Computed values

Compound & System & Functional & Remark & Spectral weight of the unfolded band at the Fermi surface [%] & Cu-derived fraction of the band at the Fermi level E$_F$ [%] & Site-projected band weight at the Fermi surface (replaced atom, before doping) [%] \\
\hline
Cu-doped CdTe (F-43m, 4.5×10²⁰ cm⁻³, 3.12% of Cd sites substituted) & periodically arranged neutral impurities, cell dimensions from r2SCAN+rVV10 for the undoped crystal, no spin-orbit interaction & r2SCAN meta-GGA & not checked against measurements & 70 & 18 & 0.5 \\